First-principles data

stack of orthorhombic Hf0.5Zr0.5O2 between W(001) electrodes with 6.0 more O per nm², interface number 1 by LAK (remark: one small model of the interface; the same calculation in HSE06 failed its lab check) → electron barrier from the Fermi level to the oxide's CBM 1.27 eV
bare Mo(110), one impact of a neutral 25 eV Ar atom, incident along the normal, aimed at a point 0.1 Å from the middle of the widest gap between the top atoms, on a line that passes 1.56 Å from Mo at the top and 1.72 Å from Mo at the top, slab at 0 K, depths below the host's highest atom, negative above it by r2SCAN molecular dynamics (remark: one trajectory, not a mean) → kinetic energy of the slab (at 1.2 fs) 0.00 eV, kinetic energy of the slab (at 7.1 fs) 0.00 eV, kinetic energy of the slab (at 13 fs) 0.00 eV, kinetic energy of the slab (at 19 fs) 0.01 eV, kinetic energy of the slab (at 25.3 fs) 0.08 eV, kinetic energy of the slab (at 32.8 fs) 1.42 eV